Computed values

With optB88-vdW//rev-vdW-DF2, we obtain for CH2NH* → CH2N* + H* on Mo(110) (remark: the same calculation in rev-vdW-DF2 missed its lab check) an Ea from the adsorbed reactant of 0.97 eV and an ETS − E(gas-phase reactant) of -1.59 eV. With r2SCAN meta-GGA, we obtain for zinc blende AlN with Zn on 4.17% of the cation sites and Zr on 4.17% of the cation sites (stress-free, one quasi-random Al44Zn2Zr2N48 cell) (remark: not checked against measurements) an energy relative to the wurtzite phase of 60.6 meV per formula unit. With r2SCAN+rVV10, we obtain for the reaction Cl* + SiMe3* → SiMe3Cl (ligand's removal by a reducing agent's fragment; following SiMe3Cl → SiMe3* + Cl*; the grafted Si is bonded to one Ir of the surface) on uncovered Ir(111) surface (surface cell area 1.02 nm²) (remark: not checked against measurements) an energy change of reaction, final state = separated products of 1.45 eV, a ΔE_rxn (adsorbed products, before desorption) of 0.69 eV and a ΔE_des of the gaseous product of 0.76 eV. Calculations on the reaction O-H* + MoF6 → O-MoF5* + HF (with that O pulled off the surface) on amorphous HfO2 with 6.7 OH/nm² (1.19 nm² surface unit cell) with HSE06-D3(BJ)//r2SCAN+rVV10 (remark: r2SCAN+rVV10 missed its lab check on barriers; a higher saddle may lie on the way; a lower path may exist; one patch of a glass that a learned potential made; other bonds change too) yield an ETS relative to the separated reactants of -1.61 eV.